Formula & Symmetry & System & Theory & Remark & γ$_{surf}$ [J/m2] \\
\hline
tetragonal Ti$_{5}$PtZn$_{2}$ & I4/mmm & (100) face, 3.8 Å film & HISS & doubtful: it includes the strain energy of another functional's geometry & 1.91 \\